With PBEsol, we obtain for Si: silicon with 1 Cu and 1 Li added, in charge state +1, structure 76a596 an E_rel (start = 0) of -1.00 eV.